- low-density non-crystalline InGaZnO₄ (mass density 5.53 g/cm³), O atom (bonded to 1 Ga and 2 Zn; 2.87 Å from the defect) at an O vacancy holding one H (charge -1; as H on metal; the missing O was bonded to 2 In and 1 Ga; nearest metals Ga at 2.0 Å, In at 2.6 Å, In at 2.9 Å, Ga at 2.9 Å and Zn at 3.3 Å): DFT (r2SCAN) (remark: such values missed their lab check; a learned potential made the glass; metals trap two of the electrons, and in HSE06 such forms are almost never as stable as charge +1) electric quadrupole coupling constant C_Q of the O-17 nucleus 3.75 MHz, quadrupole asymmetry parameter η 0.34